{"compound": "silver orthomolybdate", "space_group": "Fd-3m, #227", "method": "DFT-r2SCAN", "shear modulus G [GPa]": 11, "elastic modulus [GPa]": 32}
{"compound": "CeSnOS2", "space_group": "P4/nmm, #129", "method": "DFT-r2SCAN", "shear modulus G [GPa]": 32, "elastic modulus [GPa]": 83}
{"compound": "Ba15SrMn8I48", "space_group": "P1", "method": "r2SCAN+U+rVV10", "shear modulus G [GPa]": 9, "elastic modulus [GPa]": 24}
{"compound": "CuCdIn4", "space_group": "P4/mcc, #124", "method": "r2SCAN+rVV10", "shear modulus G [GPa]": 20, "elastic modulus [GPa]": 53}
{"compound": "CuGeSiP3", "space_group": "Cm, #8", "method": "r2SCAN+rVV10", "shear modulus G [GPa]": 60, "elastic modulus [GPa]": 150}
{"compound": "Cu15Ge4", "space_group": "I-43d", "method": "DFT-r2SCAN", "shear modulus G [GPa]": 50, "elastic modulus [GPa]": 136}
{"compound": "Ca2FeN2", "space_group": "C2/m, #12", "method": "DFT-r2SCAN", "shear modulus G [GPa]": 45, "elastic modulus [GPa]": 114}
{"compound": "Al2SiTe", "space_group": "C2/m, #12", "method": "DFT-r2SCAN", "shear modulus G [GPa]": 17, "elastic modulus [GPa]": 42}
{"compound": "NaSrTa2O6", "space_group": "Cmmm", "method": "r2SCAN+rVV10", "shear modulus G [GPa]": 107, "elastic modulus [GPa]": 266}
{"compound": "Ti3ZnN", "space_group": "Cmcm", "method": "DFT-r2SCAN", "shear modulus G [GPa]": 106, "elastic modulus [GPa]": 262}
{"compound": "Ta5Mo3", "space_group": "Im-3m, #229", "method": "DFT-r2SCAN", "shear modulus G [GPa]": 49, "elastic modulus [GPa]": 136}
{"compound": "K2Co3V2O8(OH)2", "space_group": "C2/m, #12", "method": "r2SCAN+U", "shear modulus G [GPa]": 32, "elastic modulus [GPa]": 83}